{"compound": "gas-phase dissociative attachment (e + InCl(NH2) → NH2⁻ + InCl)", "method": "B2GP-PLYP-D3(BJ)//ωB97X-D3(BJ)", "remark": "not checked against measurements", "0 K thermochemical limit for the reaction [eV]": 0.20}
{"compound": "unimolecular decomposition of the free IrOBr3 cation to Br + IrOBr2⁺", "method": "ωB97M-V//ωB97X-D3(BJ)", "remark": "not checked against measurements", "energy of dissociation at 0 K [eV]": 1.40}
{"compound": "amorphous GaF3", "system": "reaction GaCl3* → Ga vacancy + GaCl3(g) at a top Ga atom (originally bonded to 5 F), 1.39 nm² cell", "method": "HSE06-D3(BJ)//r²SCAN+rVV10", "remark": "not checked against measurements; one site of one small amorphous model", "desorption energy of the volatile etch product [eV]": 2.09}
{"compound": "missing oxygen atom in amorphous Ga-Zn oxide with an Ga-to-Zn atomic ratio of 2:1", "system": "sample average", "method": "DD-PBE0 + transition-state theory with r²SCAN prefactors", "remark": "a learned potential made the glass; not checked against measurements", "Ea(D) of the defect (q = +2, 100–400 °C) [eV]": 1.64}
{"compound": "CH3NC(CH3)NCH adsorbed on Rh(111)", "method": "r²SCAN+rVV10//rev-vdW-DF2", "remark": "the same calculation in rev-vdW-DF2 missed its lab check; some starts fell apart, so it may be short-lived; the slab's lower magnetic state isn't used", "formation energy taking CH4(g), NH3(g) and H2(g) as reference states [eV]": 4.00}
{"compound": "the gas-phase dissociation InMe2(SH) → InMe2 + SH", "method": "r²SCAN-D4//ωB97X-D3(BJ)", "remark": "not checked against measurements", "dissociation energy at 0 K [eV]": 3.31}
{"compound": "unmodified anatase TiO2(101)", "system": "etch step *TiCl + HCl(g) → *TiCl-Cl + H (on 1 O) (HCl splitting its H-Cl bond; once the site has reacted with 1 HCl), 1.16 nm^2 surface supercell", "method": "ωB97M-V//r²SCAN+rVV10", "remark": "not checked against measurements; a higher saddle may lie on the way; other bonds change too; the product isn't quite the equation's; the saddle covers only a later part of the step; the saddle covers only part of the step", "transition-state energy relative to the final state, ETS − EFS [eV]": 0.62}
{"compound": "glassy HfSiO4", "system": "one N2 molecule, bottleneck of one simulation cell, ring of 3 Hf + 4 Si + 7 O, centred 1.52 Å from the closest atom of the pristine glass, closest contact N···Hf 2.27 Å", "method": "transition-state theory on r²SCAN+rVV10", "remark": "not checked against measurements; a learned potential made the glass; uncertain by an order of magnitude or more; a real film may be far more permeable", "log10 of that cell's dilute-gas permeability in mol/(m s Pa) at 25 °C": -47.0, "log10 of that cell's dilute-gas permeability in mol/(m s Pa) at 200 °C": -35.5, "log10 of that cell's dilute-gas permeability in mol/(m s Pa) at 400 °C": -29.5, "log10 of that cell's dilute-gas permeability in mol/(m s Pa) at 900 °C": -23.5}
{"compound": "β-Si3N4", "space_group": "P63/m", "system": "Pt on Si's site, net spin 1 μB at charge +1 and 0 μB at charge 0", "method": "HISS", "remark": "such barriers missed their lab check, and real ones can be far lower", "classical thermal barrier for hole capture from the 1D configuration-coordinate model, starting charge state 0 [eV]": 0.10, "Marcus barrier height for hole trapping at the defect with charge 0 [eV]": 0.08}
{"compound": "diamond cubic Si", "space_group": "Fd-3m", "system": "interstitial Tc, charge -1, spin 1, about Td symmetry, nucleus: Si with 4 Si at 2.35 to 2.38 Å and 1 Tc at 2.72 Å, 2.72 Å from the atom with the most spin, mean of 6 alike", "method": "DD-PBE0 on HSE06 geometries", "remark": "sensitive to the k-mesh; the isotropic part lacks core polarization", "Si-29 contact hyperfine constant [MHz]": 9.59, "anisotropic part b of the silicon-29 hyperfine interaction (where A∥ = a + 2b) [MHz]": -0.32}
{"compound": "melt-quenched amorphous InGaZnO4 (quench rate 270 K/ps)", "system": "In atom (bonded to 6 O; 2.71 Å from the defect) at interstitial H (charge -1; as a hydroxyl; nearest metals Zn at 2.2 Å, Zn at 2.3 Å, In at 2.5 Å, In at 2.6 Å and In at 2.7 Å)", "method": "r²SCAN", "remark": "such values missed their lab check, which had only other elements; a learned potential made the glass; metals trap two of the electrons, and in HSE06 such forms are almost never as stable as charge +1; includes a lasting rearrangement of the glass", "¹¹⁵In quadrupolar coupling constant C_Q [MHz]": -147, "electric-field-gradient (EFG) asymmetry η": 0.80}
{"compound": "hydroxylated (-111) face of monoclinic-phase HfO2 bearing 2.3 terminal and 2.3 bridging OH groups per square nanometer", "system": "O atom (bonded to H and O, and to Hf of the surface; donating an H bond to O) of intact adsorbed H2O2, θ = 0.76 nm⁻²", "method": "r²SCAN ΔSCF on r²SCAN+rVV10 geometries", "remark": "not checked against measurements", "initial-state part of the O 1s shift (relative to O bonded to H and O in gaseous H2O2) [eV]": 0.26}